[r2SCAN+U] CuVO3 [R3c]: mass density = 5.51 g/cm³, energy above the convex hull of competing phases = 74 meV per atom, total density of states (TDOS) at E_F = 0.15 per eV per atom
[r²SCAN] Mn2InN [P63/mmc]: net magnetic moment μ = 0.00 Bohr magnetons per atom
[r²SCAN] hexagonal Ba3Ca3Au2Si [P-62m, #189], (10-10) slab: E_surf = 0.40 J m⁻²
[r2SCAN+U+rVV10] Y3CuO6 [P-1]: calculated band-gap energy = 1.07 eV
[r²SCAN] trigonal In5Zr5Nb4N6 [P3m1, #156], (0001) slab (remark: on the second side of (0001), next to In): energy barrier for dissociating gaseous H2O on the surface (r²SCAN) = 0.66 eV, r2SCAN activation energy for dissociation of adsorbed H2O = 0.95 eV, E_TS for H2O dissociation in r2SCAN = 0.66 eV, final-state energy for H2O dissociation onto adjacent sites (r2SCAN) = -0.12 eV
[r2SCAN+U] PtTiCl6 [Fdd2]: ΔE_f = -1.24 eV per atom
[r²SCAN] trigonal Cs2Zr27Bi18N18 [P3m1, #156]: modulus of elasticity in shear = 18 GPa, modulus of elasticity = 47 GPa
[r²SCAN] cubic TiNi2Cd3 [Fd-3m, #227]: mass density = 8.67 g/cm³, energy above the convex hull of competing phases = 17 meV per atom, cohesive energy = 3.07 eV per atom, total density of states (TDOS) at E_F = 0.39 per eV per atom
[r²SCAN] LaUSe2 [R-3m]: average surface energy of the equilibrium crystal shape = 0.56 J m⁻², Wulff area ratio A_{hkl}/A_total for the dominant form = 100 %, flatness of the Wulff construction = 1, crystal elongation from the Wulff construction = 1, Wadell sphericity of the Wulff polyhedron = 0.81, formation energy ΔE_f for a 5 nm crystallite = -1.695 eV per atom
[r2SCAN+rVV10] monoclinic Bi2MgTe4 [C2/m, #12], neutral point defect V_Mg: M_tot(with vacancy) − M_tot(pristine) = 0.00 Bohr magnetons
[r²SCAN] tetragonal potassium lanthanum fluoride [I41/amd, #141]: net magnetic moment μ = 0.00 Bohr magnetons per atom
[r2SCANh] triclinic Mg16TcAs7N24 [P1, #1]: atomic volume = 12.0 Å³ per atom